We ran r2SCAN+rVV10 on O vacancy in the vicinity of the a-InGaZnO4/a-Al2O3 interface (2.0 Å into the amorphous Al2O3 from interface 2, total charge 0, reaction: the O vacancy + H2 → 2 H on its cations) (remark: one path at one site in one model; may include a change elsewhere in the stack; not checked against measurements) and found that its EFS − E(site⁰) − E(H2, gas) is -0.46 eV.
When a regular Al-O bond near the interface of Al2O3 on cation-terminated In0.5Ga0.5As(001) (1.3 Å into the amorphous Al2O3 from interface 1, the upper cation-terminated (001) face of In0.5Ga0.5As against Al2O3, total charge 0, reaction: among the atoms of Al-O + H2, a step that breaks Ga-O, O-Al, O-Al and H-H and forms Ga-H, In-O and O-H) is calculated with r2SCAN+rVV10 (remark: one path at one site in one model; not checked against measurements), the EFS − E(site⁰) − E(H2, gas) is 1.23 eV.